Calculated properties

missing O atom with 2 H atoms added, near the boundary of amorphous HfO2 on amorphous SiO2, within non-crystalline HfO2, 0.3 Å from interface no. 1 / DFT (r2SCAN) (remark: one site in one model; one charge is only metastable; the glass itself may hold the carrier; the passivant doesn't stay bonded at the defect; the same calculation in HSE06 missed its lab check) / (+3/+2) charge transition level above the a-HfO2 VBM: -0.43 eV
O vacancy near the amorphous HfO2/amorphous In3GaZn2O8 interface, 3-coordinated site (all Hf) in amorphous HfO2, 4.4 Å away from interface 1 / hybrid DFT (HSE06) (remark: one site in one model; one charge is only metastable; the defect moves or rebonds away from this site; not converged with the cell's size; a lower structure may be missing; this method missed its lab check) / (+2/0) charge transition level above the a-HfO2 VBM: 4.67 eV / conduction band minimum of amorphous HfO2 minus the (+2/0) charge transition level: 0.88 eV
O interstitial near the amorphous HfO2/amorphous InGaZn4O7 interface, 3.1 Å into the amorphous InGaZn4O7 from interface 1, bonded to 1 Ga + 1 In + 2 Zn at charge 0, bonded to 1 Ga + 1 In + 2 Zn at charge -2 / hybrid DFT (HSE06) (remark: one site in one model; a metastable level; the glass itself may hold the carrier; includes a wider rearrangement of the stack; this method missed its lab check) / (-1/-2) charge transition level above the a-HfO2 VBM: 1.34 eV / conduction band minimum of amorphous HfO2 minus the (-1/-2) charge transition level: 4.21 eV
an O vacancy near the interface of amorphous HfO2 on amorphous Al2O3, 0.5 Å into the amorphous Al2O3 from interface 2, at a site bonded to 2 Al + 1 Hf / hybrid DFT (HSE06) (remark: one site in one model; the glass itself may hold the carrier; this method missed its lab check) / (0/-2) charge transition level above the a-HfO2 VBM: 4.96 eV / conduction band minimum of amorphous HfO2 minus the (0/-2) charge transition level: 0.60 eV / (0/-2) charge transition level above the a-Al2O3 VBM: 4.73 eV / conduction band minimum of amorphous Al2O3 minus the (0/-2) charge transition level: 0.70 eV